r2SCAN meta-GGA gives VFePt3 in C2/c, No. 15 a states at the Fermi level of 0.73 per eV per atom. r2SCAN meta-GGA gives YSc2Au in Cmcm, No. 63 a site moments (Y) of 0.21 μB, a site moments (Sc) of 0.22 μB and a site moments (Au) of 0.03 μB. r2SCAN meta-GGA predicts that MnAuAl2 in P4/mmm, No. 123 has a states at Fermi level with spin-orbit coupling of 0.35 per eV per atom. r2SCAN meta-GGA gives Sc3Ni2PdGa3 in P-62m, No. 189 an electrons per atom (filled shells, Sc 3d) of 1.9, a band centre from the Fermi level (filled shells, Sc 3d) of -1.99 eV, an electrons per atom (filled shells, Ni 3d) of 8.9, a band centre from the Fermi level (filled shells, Ni 3d) of -1.93 eV, an electrons per atom (filled shells, Pd 4d) of 9.2 and a band centre from the Fermi level (filled shells, Pd 4d) of -3.74 eV.